First-principles data

Task: estimate the transition-state theory on rev-vdW-DF2//r2SCAN+rVV10 (no better than guessing on published processes) result for the initial uptake of tricarbonyl(1,3-cyclohexadiene)ruthenium after the inhibitor 3-hexyne (100 Pa; a layer with a one-molecule gap in each cell wherever it stays) on bare Ru(0001) vs. methylated amorphous SiO<sub>2</sub> standing in for SiOCH, σ(Si-CH<sub>3</sub>) = 2.8 nm⁻², σ(OH) = 1.4 nm⁻² (precursor supplied at 10 Pa) (remark: this method missed its lab check on sticking probabilities; first steps on ideal surfaces, not a film's selectivity; one patch of a glass that a learned potential made; the limits are for a further step that takes 1 s or no time; the slab may have a lower form; this approach missed its lab check on selectivity; uptake on Ru(0001) is rough).
Answer: lower limit of log10 of the uptake rate on Ru(0001) over that on SiOCH (150 °C) 4.8, lower limit of log10 of the uptake rate on Ru(0001) over that on SiOCH (250 °C) 3.7, lower limit of log10 of the uptake rate on Ru(0001) over that on SiOCH (350 °C) 2.9, upper limit of log10 of the uptake rate on Ru(0001) over that on SiOCH (150 °C) 7.2, upper limit of log10 of the uptake rate on Ru(0001) over that on SiOCH (250 °C) 5.5 and upper limit of log10 of the uptake rate on Ru(0001) over that on SiOCH (350 °C) 4.3